rVV10 run on SnGe3Se3Te (Pm) finished: calculated bandgap energy = 0.56 eV